Calculations on cyclo[CH2CH2CHCHCH]* on Ni-terminated δ-Ni2Si(100) (b < a < c setting) with optB88-vdW//rev-vdW-DF2 (remark: the same calculation in rev-vdW-DF2 missed its lab check) yield a formation energy (against CH4(g) and H2(g)) of 3.93 eV. With r2SCAN+rVV10, we obtain for orthorhombic Pca2₁ HfO2 ((001) film at +2% biaxial strain, lowest unconstrained path found for polarization reversal in 32 formula units) (remark: not checked against measurements; the path passes a structure below both polar states; its saddle is one of uniform reversal) a switching barrier of 30.8 meV per formula unit. With PBE0-D3(BJ)//ωB97X-D3(BJ), we obtain for the gas-phase ion-pair formation e⁻ + Se(SMe)2 → Se(SMe)⁺ + SMe⁻ + e⁻ (remark: not checked against measurements) a thermochemical threshold energy at 0 K of 8.95 eV. With r²SCAN, we obtain for an H atom (neighbours Zn at 1.71 Å (which has 3 O), Zn at 1.85 Å (3 O), Zn at 1.96 Å (4 O); nearest O at 2.57 and 2.59 Å; H at 1.96 Å) at an O vacancy holding two H (charge +1; as two H on metals; the missing O was bonded to 4 Zn; nearest metals Zn at 1.8 Å, Zn at 1.9 Å, Zn at 1.9 Å, Zn at 2.1 Å and Ga at 3.5 Å) in amorphous oxide with a metal composition of In:Ga:Zn = 5:1:6 (remark: a learned potential made the glass; the structure isn't a minimum in HSE06; this form is never the stable one in HSE06) an isotropic ¹H hyperfine coupling of 392 MHz, a principal ¹H hyperfine value (smallest in size) of 390 MHz, a principal ¹H hyperfine value (middle in size) of 393 MHz and a principal ¹H hyperfine value (largest in size) of 394 MHz. With DD-PBE0 on HSE06 geometries, we obtain for Pb on Si's site in α-quartz SiO2 (P3221) (charge +1, spin 1/2, about C1 symmetry, nucleus: Si with 4 O at 1.60 to 1.64 Å, 3.35 Å from the atom with the most spin) (remark: HSE06, which gave the structure, may spread the hole too far) a net spin on the atom (in its Voronoi cell) of -0.001 electrons. With r2SCAN+rVV10, we obtain for Ba-substituted perovskite SrTiO3 (2 Ba on Sr sites per 8 formula units) (one quasi-random cell, stress-free, space group Cm) (remark: not checked against measurements) a mean bond length of Ba of 2.814 Å, a shortest bond of Ba of 2.778 Å, an effective coordination number of Ba of 12.0, a largest displacement of Ba from its ideal site of 0.05 Å, a mean bond length of Sr of 2.757 Å and a shortest bond of Sr of 2.674 Å. Calculations on (1-ethyl-1,4-cyclohexadiene)(ethylbenzene)ruthenium adsorbed on a full inhibitor layer of trimethoxy(propyl)silane (bound by Si(nPr)(OMe)3 → SiC6H15O3* + ½ H2; 1.9 per nm²), less one molecule per cell, on Ru (0001), bare (1.57 nm² cell) with transition-state theory on r2SCAN+rVV10 (remark: not checked against measurements; with estimated vibrations) yield a Arrhenius activation energy of molecular desorption (250 °C) of 1.82 eV, a log10 of the prefactor of molecular desorption in s⁻¹ (250 °C) of 18.6, a log10 of the rate constant of molecular desorption in s⁻¹ (150 °C) of -3.1, a log10 of the rate constant of molecular desorption in s⁻¹ (250 °C) of 1.1 and a log10 of the rate constant of molecular desorption in s⁻¹ (350 °C) of 3.9. With HISS + transition-state theory with a kT/h prefactor, we obtain for an N dangling bond (backed by three Ga) near the interface of Si3N4 on the polar faces of GaN (0.8 Å into the GaN from interface 2, the N face, (000-1), of GaN against Si3N4, total charge 0, reaction: N• + H2 → N-H + H) (remark: one path at one site in one model; the released atom ends up bonded, not free; the reactants have a lower arrangement; not checked against measurements) a log10 of the zero-point-corrected forward rate per second (at 125 °C) of 11.0 and a log10 of the zero-point-corrected forward rate per second (at 400 °C) of 12.0. Calculations on an isolated slab with 8 metal-atom layers built from bulk P21/c ZrO2 in the (-101) orientation (bare) with r2SCAN+rVV10 (remark: not checked against measurements; the k-mesh can miss a band edge) yield an ionisation energy (mean of both faces) of 6.73 eV, an electron affinity (mean of both faces) of 2.38 eV and a computed band gap (counting any surface states) of 4.35 eV. Calculations on a Ga atom (bonded to 4 O; 2.83 Å from the defect) at interstitial H (charge -1; as a hydroxyl; nearest metals Ga at 2.3 Å, Ga at 2.8 Å, In at 3.3 Å, In at 3.3 Å and In at 3.6 Å) in melt-quenched amorphous InGaZnO4 (quench rate 270 K/ps) with HSE06 on r2SCAN geometries (remark: such values missed their lab check; a learned potential made the glass; metals trap two of the electrons, and in HSE06 such forms are almost never as stable as charge +1) yield a quadrupole coupling C_Q of ⁷¹Ga of 32.4 MHz. Calculations on the bcc Mo(110) / 7 atomic planes of Ta-terminated rock-salt TaN(111) / fcc Cu(111) junction (listed from the bottom up, matched at 10:9:12 surface cells, strained by up to 3.8%, each crystal's close-packed rows turned from the last one's by 0° then 29°) with r2SCAN + Landauer transport (remark: this method missed its lab check on sharp joins of pure metals; an idealized interface; a lower structure may exist) yield a specific resistance of 2.95 fΩ m², a mean electron reflection probability (incident from the lower Mo) of 77.4 %, a mean electron reflection probability (incident from the upper Cu) of 76.5 % and a Landauer conductance per area of 0.2606 ×10¹⁵ S/m². With HSE, we obtain for O_{i} in In1 P1 a distance from the O atom to its nearest neighbour, P (charge 0) of 1.59 Å. With HSE06 on r2SCAN geometries, we obtain for Ge (Fd-3m) doped with 1.56 at.% substitutional N (6.8×10²⁰ cm⁻³) (periodic array of neutral dopants, at the undoped r2SCAN lattice, no spin-orbit coupling, conduction band edge taken at L) (remark: not checked against measurements) a computed mean energy of the impurity band in the gap (above the valence band edge) of 0.33 eV, a computed bottom of the impurity band in the gap (above the valence band edge) of 0.00 eV, a computed top of the impurity band in the gap (above the valence band edge) of 0.58 eV, a filling of the impurity band in the gap of 50 %, a share on N of the impurity band in the gap of 9 % and a share on N's neighbors of the impurity band in the gap of 26 %. With LAK on r2SCAN geometries, we obtain for a Zn atom (neighbours O at 1.92, 1.97, 1.99 and 2.03 Å; H at 2.02 Å; nearest metal Zn at 2.94 Å; 2.02 Å from the defect) at interstitial H (charge 0; as H on metal; nearest metals Zn at 1.8 Å, Zn at 2.0 Å, In at 2.4 Å, Zn at 2.6 Å and In at 3.0 Å) in amorphous oxide with a metal composition of In:Ga:Zn = 1:1:4 (remark: a learned potential made the glass; the structure isn't a minimum in HSE06; this form is never the stable one in HSE06) a net s spin on the atom (in its PAW sphere) of -0.005 electrons, a net p spin on the atom (in its PAW sphere) of -0.003 electrons and a net d spin on the atom (in its PAW sphere) of 0.039 electrons. Calculations on the reaction MoOCl4* → MoCl4* + O* on Mo(321) precovered with 10.8 H per nm² (1.11 nm² cell) with r2SCAN+rVV10//rev-vdW-DF2 (remark: the same calculation in rev-vdW-DF2 missed its lab check on clean surfaces' barriers; it may split as it lands; the barrier may be too high, as the path starts above the reactants' lowest state; the layer rearranges into a higher form than its reference, and a lower one may exist; further bonds break past the saddle) yield an activation barrier from the adsorbed reactant of 0.39 eV. With r2SCAN + Boltzmann transport with a constant mean free path, we obtain for BaMgSi (P4/nmm) (r2SCAN structure) (remark: not checked against measurements; its Fermi surface is small, so slight doping could change this greatly) a transverse orbital magnetoresistance Δρ/ρ (averaged over three axes, with field times mean free path at 100 T nm) of 3.0 %, a transverse orbital magnetoresistance Δρ/ρ (averaged over three axes, with field times mean free path at 1000 T nm) of 90 %, a longitudinal orbital magnetoresistance Δρ/ρ (averaged over three axes, with field times mean free path at 100 T nm) of 0.93 % and a longitudinal orbital magnetoresistance Δρ/ρ (averaged over three axes, with field times mean free path at 1000 T nm) of 7.9 %. With r2SCAN + Boltzmann transport, we obtain for In1 Ru1 Sc2 (P4/mmm, tetragonal) (remark: this method missed its lab check) an electron mean free path at 295 K, as ρλ over the phonon-limited resistivity (along a) of 13.1 nm, an electron mean free path at 295 K, as ρλ over the phonon-limited resistivity (along c) of 14.0 nm, a current-weighted electron mean free path at 295 K (along a) of 14.1 nm and a current-weighted electron mean free path at 295 K (along c) of 14.4 nm. Calculations on the gas-phase reaction RhCp(C2H4)2 → RhCp(C2H4) + C2H4 with a collision-limit estimate on PBE0-D3(BJ) (remark: not checked against measurements) yield a log10 of an upper bound on the high-pressure rate constant in s⁻¹ (200 °C) of -0.7, a log10 of an upper bound on the high-pressure rate constant in s⁻¹ (300 °C) of 2.6 and a log10 of an upper bound on the high-pressure rate constant in s⁻¹ (400 °C) of 4.9. With GGA-PBEsol, we obtain for polar orthorhombic (Pca21) HfO2 with Nb on 3.12% of the cation sites and N on 1.56% of the anion sites (stress-free, one quasi-random Hf31NbO63N cell, uniform polarization reversal with oxygen crossing the cation planes, through Pbcm) (remark: not checked against measurements) a switching barrier of 160.6 meV per formula unit, an energy of the reversed state relative to the start, with the dopants left in place of 3.3 meV per formula unit and a spontaneous polarization (half the charge switched along c) of 67.4 μC/cm². Calculations on a surface Al atom (bonded to 3 O, and to C of the adsorbate; 0.7 Å above the adsorbate-free surface's top heavy atom) beside reacted SiHMe3 (split into C2H7Si (on Al and O) and CH3 (on Al)) on bare α-Al2O3(0001) (coverage 0.73 per nm²) with PBEsol ΔSCF on r2SCAN+rVV10 geometries (remark: its lab check passed, but had no case like this; its calibration, in a metal, may not carry over; other products may be lower) yield a core-level Al 2p3/2 binding energy (from the vacuum level of the adsorbate-free surface, calibrated to one measured line) of 77.92 eV. Calculations on an isolated pair of neutral Pd and Re atoms (lowest electronic state found, the interaction energy over the bare nuclei's repulsion) with scalar-relativistic r2SCAN (remark: not checked against measurements) yield a screening function (0.9 Å apart) of 0.00728 and a screening function (1 Å apart) of 0.00487. With HSE, we obtain for O_{i} in beta-Si3N4 (charge -1, spin 1/2, about Cs symmetry, nucleus: Si with 4 N at 1.72 to 1.74 Å, 2.82 Å from the atom with the most spin, mean of 2 alike) (remark: this charge is never the stable one) a net spin on the atom (in its Voronoi cell) of -0.001 electrons and a net p spin on the atom (in its PAW sphere) of -0.001 electrons. Calculations on the reaction C2H5* → CH3* + CH2* on Ir(211) with RPBE//rev-vdW-DF2 (remark: not checked against measurements) yield a reaction energy (each species adsorbed separately) of -0.41 eV. With PBEsol on r2SCAN geometries, we obtain for the intrinsic stacking fault on (111) in SiC (F-43m) (under 2% tensile biaxial strain in the plane) (remark: not checked against measurements) a fault energy of 20.3 mJ/m². With HSE06 + Boltzmann transport with a constant relaxation time, we obtain for B4 V3 (Immm, orthorhombic) (r2SCAN structure, axes a < b < c) (remark: the same calculation in r2SCAN missed its lab check on Hall coefficients for a constant mean free path) an ordinary weak-field Hall coefficient at 295 K (negative if electron-like) (field along a) of -3.81 ×10⁻¹⁰ m³/C, an ordinary weak-field Hall coefficient at 295 K (negative if electron-like) (field along b) of -0.765 ×10⁻¹⁰ m³/C, an ordinary weak-field Hall coefficient at 295 K (negative if electron-like) (field along c) of -1.93 ×10⁻¹⁰ m³/C and an ordinary weak-field Hall coefficient at 295 K (negative if electron-like) (averaged over directions) of -2.17 ×10⁻¹⁰ m³/C. With GGA-PBEsol, we obtain for Os1 Si1 Zr1 (Pnma, orthorhombic) (r2SCAN structure, axes b < a < c) (remark: it has a gap, or nearly one, in some functional, so may be no metal) a ballistic conductance per area (across the (111) plane) of 0.105 ×10¹⁵ S/m². Calculations on the transition state of the gas-phase protolysis Ni(CH2CHCH2)Cp + N2H4 → Ni(CH2CHCH2)(NH2NH) + CpH (singlet path) with ωB97X-D3(BJ) yield a H-C distance (forming bond) of 1.21 Å and a H-C Mayer bond order (forming bond) of 0.68. With r2SCAN with semicore states, we obtain for a Ga atom (bonded to 4 O at 1.83 to 1.88 Å) (the lower in coupling of 2 such) in amorphous oxide with a metal composition of In:Ga:Zn = 2:2:1 (defect-free, quenched sample 1) (remark: such values missed their lab check; a learned potential made the glass) a quadrupole coupling C_Q of ⁷¹Ga of -20.1 MHz. With RPBE, we obtain for an ordered alloy with Zn substituting for 1 of 8 Al atoms in Al1 N1 (P6_3mc, hexagonal) (wurtzite structure, neutral Al7ZnN8 cell of symmetry P3m1, in tension along [0001], other stresses relaxed) (remark: not checked against measurements; earlier instabilities weren't tested) an ideal tensile strength (first peak of the true stress) of 33.3 GPa, an engineering tensile strain at the peak stress of 14.3 % and a change in the ideal tensile strength from the pure host's of -6.1 %. With HSE06//r2SCAN+rVV10, we obtain for the reaction HF(g) → HF(surface, split or whole) on hydroxylated anatase TiO2(001) at 4.7 terminal OH per 100 Å² after adsorbing 4.7 HF per 100 Å² (1.28 nm² cell) (remark: not checked against measurements; a rebuilt layer, which a real surface needn't reach) a mean reaction energy (from zero up to this coverage) of -1.02 eV and a mean reaction energy (from 3.1 per nm² up to this coverage) of -0.99 eV. Calculations on an isolated system of one neutral strontium atom and one neutral cesium atom (lowest electronic state found, relative to the separate atoms) with scalar-relativistic LDA (remark: not checked against measurements) yield an interaction energy (1.4 Å apart) of 68.62 eV, an interaction energy (1.5 Å apart) of 49.67 eV, an interaction energy (1.6 Å apart) of 35.87 eV, an interaction energy (1.8 Å apart) of 19.17 eV, an interaction energy (2 Å apart) of 10.41 eV and an interaction energy (2.2 Å apart) of 5.804 eV. Calculations on gaseous BeI (name: beryllium monoiodide) with ωB97M-V//ωB97X-D3(BJ) yield a Be 2s share of the orbital emptied by vertical ionization of 67 %, a I 5p share of the orbital emptied by vertical ionization of 16 %, a share of the orbital emptied by vertical ionization that lies outside the free atoms' occupied shells of 14 % and a root-mean-square radius of the orbital emptied by vertical ionization of 1.7 Å.